DFT results

A Zn atom (bonded to 4 O; 2.44 Å from the defect) at interstitial H (charge -1; as H on metal; nearest metals In at 1.8 Å, In at 2.2 Å, Zn at 2.4 Å, Ga at 3.1 Å and Ga at 3.3 Å) in a-InGaZnO4 was studied in LAK on r²SCAN geometries (remark: such values missed their lab check; a learned potential made the glass; usually not the lowest form at this charge; includes a lasting rearrangement of the glass), where its electric quadrupole interaction constant C_Q(⁶⁷Zn) equals -21.8 MHz.
Within LAK on r²SCAN geometries, a Zn atom (bonded to 4 O; 2.95 Å from the defect) at an O vacancy (charge +2; the missing O was bonded to 2 Ga and 1 Zn; nearest metals Zn at 2.5 Å, Ga at 2.9 Å, Ga at 2.9 Å, Zn at 2.9 Å and Ga at 3.1 Å) in amorphous GaZnO_x (Ga/Zn = 1/1) (remark: such values missed their lab check; a learned potential made the glass; includes a lasting rearrangement of the glass; the sign means little, as η is near 1) is found to have an electric quadrupole interaction constant C_Q(⁶⁷Zn) of 24.4 MHz.
A Zn atom (bonded to 4 O; 3.61 Å from the defect) at an O vacancy (charge +2; the missing O was bonded to 3 In and 1 Zn; nearest metals Zn at 2.0 Å, In at 2.2 Å, In at 2.6 Å, Zn at 2.8 Å and In at 3.2 Å) in amorphous mixed oxide of indium, gallium and zinc in the atomic proportions 2:1:2 was studied in LAK on r²SCAN geometries (remark: such values missed their lab check; a learned potential made the glass), where its electric quadrupole interaction constant C_Q(⁶⁷Zn) equals -16.0 MHz.
Within r²SCAN with semicore states, a Zn atom (bonded to 4 O at 1.89 to 1.99 Å) in amorphous GaZnO_x (Ga/Zn = 2/1) (defect-free quenched configuration #6) (remark: such values missed their lab check; a learned potential made the glass) is found to have an electric quadrupole interaction constant C_Q(⁶⁷Zn) of 17.7 MHz.
Within r²SCAN with semicore states, a Zn atom (bonded to 4 O at 1.95 to 2.03 Å) in amorphous InZnO_x (In/Zn = 2/1) (defect-free quenched configuration #3) (remark: such values missed their lab check; a learned potential made the glass) is found to have an electric quadrupole interaction constant C_Q(⁶⁷Zn) of -8.4 MHz.
Within r2SCAN, a Zn atom (bonded to 4 O; 3.72 Å from the defect) at interstitial H (charge -1; as a hydroxyl; nearest metals Zn at 2.3 Å, Zn at 2.5 Å, Ga at 2.6 Å, Ga at 2.6 Å and Zn at 2.7 Å) in amorphous mixed oxide of indium, gallium and zinc in the atomic proportions 1:3:6 (remark: such values missed their lab check; a learned potential made the glass; it may ionize in a larger cell; metals trap two of the electrons, and in HSE06 such forms are almost never as stable as charge +1) is found to have an electric quadrupole interaction constant C_Q(⁶⁷Zn) of 18.2 MHz and an asymmetry parameter of the nuclear quadrupole interaction of 0.62.
A Zn atom (bonded to 4 O; 3.54 Å from the defect) at interstitial H (charge +1; as a hydroxyl; nearest metals Ga at 2.4 Å, Zn at 2.5 Å, Zn at 2.6 Å, Zn at 2.8 Å and Ga at 2.9 Å) in amorphous GaZnO_x (Ga/Zn = 1/2) was studied in r2SCAN (remark: such values missed their lab check; a learned potential made the glass; includes a lasting rearrangement of the glass; the sign means little, as η is near 1), where its electric quadrupole interaction constant C_Q(⁶⁷Zn) equals -15.6 MHz and its asymmetry parameter of the nuclear quadrupole interaction equals 0.95.
Within LAK on r²SCAN geometries, a Zn atom (bonded to 4 O at 1.95 to 2.21 Å) in amorphous In-Ga-Zn oxide (In:Ga:Zn = 2:1:3) (defect-free, quenched sample 6) (remark: such values missed their lab check; a learned potential made the glass) is found to have an electric quadrupole interaction constant C_Q(⁶⁷Zn) of 29.7 MHz.